DFT results

Task: estimate the r²SCAN+rVV10 result for K2PrI5 (Pnma).
Answer: average Bader volume of K 22.4 Å3, average Bader volume of Pr 21.7 Å3 and average Bader volume of I 49.7 Å3

Task: estimate the r2SCAN meta-GGA result for Ba2AuIn2 (#38).
Answer: average Bader volume of Ba 29.5 Å3, average Bader volume of Au 33.9 Å3 and average Bader volume of In 37.8 Å3

Q: What does r2SCAN meta-GGA give for Mg2TlIn (#166)?
A: The average Bader volume of Mg is 8.8 Å3, the average Bader volume of Tl is 38.7 Å3 and the average Bader volume of In is 39.2 Å3.

Task: estimate the r2SCAN meta-GGA result for CaYRhPt (#99).
Answer: average Bader volume of Ca 13.0 Å3, average Bader volume of Y 14.1 Å3, average Bader volume of Rh 26.7 Å3 and average Bader volume of Pt 28.3 Å3

Task: estimate the r2SCAN meta-GGA result for LaTeF (#194).
Answer: average Bader volume of La 20.7 Å3, average Bader volume of Te 39.7 Å3 and average Bader volume of F 12.6 Å3

Q: What does r2SCAN meta-GGA give for Nb2OsB2 (P4/mnc)?
A: The average Bader volume of Nb is 11.7 Å3, the average Bader volume of Os is 17.3 Å3 and the average Bader volume of B is 9.5 Å3.

Task: estimate the r²SCAN+rVV10 result for C15H16N2OS (#4).
Answer: average Bader volume of C 9.5 Å3, average Bader volume of H 6.4 Å3, average Bader volume of O 18.9 Å3, average Bader volume of N 13.4 Å3 and average Bader volume of S 26.8 Å3

Q: What does r2SCAN meta-GGA give for Zr3Pd4Zn4 (Immm)?
A: The average Bader volume of Zr is 14.6 Å3, the average Bader volume of Pd is 19.6 Å3 and the average Bader volume of Zn is 14.4 Å3.